| Compound | Symmetry | System | Functional | Remark | Result |
|---|---|---|---|---|---|
| TiSiO4 | F-43m | - | DFT-PBEsol | - | Voigt-Reuss-Hill Poisson ratio ν_VRH 0.397; speed of sound (longitudinal, polycrystalline) 8.970 km s⁻¹; polycrystalline shear wave velocity 3.706 km s⁻¹; Debye temperature from elastic constants 455.6 K |
| demicheleite-(Br) (bismuth sulfobromide) | Pnma | +3% biaxial strain in the (100) plane, other dimensions held | PBE+D3(BJ) | - | electron band mass 0.41 m_0 |
| Al6 Cu1 Ru2 | C2/m | at 2.5 GPa | PET-OMAD-S (machine-learned potential) | - | volume per atom 13.6 Å3/atom |
| ordered Ga0.75Al0.25As | Pmm2 | +2% uniaxial strain along [100] | DFT-PBEsol | - | volume per atom 23.0 Å3/atom |
| alpha-stannous pyrophosphate | - | - | HSE06@PBE | - | computed lowest direct band-gap energy E_dir 4.340 eV |
| In2AlAs3 | I-4m2 | - | PET-MAD-S 1.6 (machine-learned potential) | - | Hill shear modulus 29.96 GPa; E_VRH 77.17 GPa; single-crystal elastic constant C11 105.9 GPa; single-crystal elastic constant C12 28.15 GPa; single-crystal elastic constant C13 47.69 GPa; single-crystal elastic constant C33 87.20 GPa |
| As5 Ni1 Os3 Sb3 | Pm | -2% biaxial strain in the (001) plane | DFT-PBE | doubtful | density of states within about 0.4 eV of the Fermi energy 0.264 states/eV per atom |
| Ta2 W3 | C2/m | - | DFT-PBEsol | - | volume per atom 16.3 Å3/atom |
| Au1 Pd1 Si2 | Cmcm | - | DFT-PBE | - | mass per unit volume 9.096 g cm⁻³; mean nearest-neighbour distance 2.532 Å; cell length a 3.703 Å; length of lattice vector b 19.76 Å; c-axis lattice parameter 3.588 Å; average Au-site bond length (10 nearest neighbors) 2.936 Å |
| ordered GeSe0.5Te0.5 | Cm | +1% biaxial strain in the (010) plane | DFT-PBEsol | - | electron band mass 0.22 m_0 |
| ordered HgSe0.5Te0.5 | R3m | - | r2SCAN+D3(BJ) | - | volume per atom 32.1 Å3/atom |
| Al5 As1 B1 N5 | P3m1 | - | DFT (LDA) | doubtful: it includes the strain energy of another functional's geometry | heat of formation -1.31 eV per atom |
| Ru2CoNi | Pmmm | - | DFT-r2SCAN | - | density of states within about 0.2 eV of the Fermi energy 1.128 states/eV per atom; average electron speed at the Fermi level 3.452 10⁵ m/s; DOS spin polarization near E_F -9.28 %; maximum spin magnetic moment on a single atom 1.657 μB |
| CdPbSSe | P3m1 | - | DFT-PBEsol | - | heat of formation -0.42 eV per atom |
| LuGa2AlO6 | Cm | -1.5% biaxial strain in the (001) plane | HSE06@PBE | - | computed lowest direct band-gap energy E_dir 5.038 eV |
| fluorite-type PtSn2 | - | - | DFT (LDA) | - | single-crystal elastic constant C44 18.43 GPa |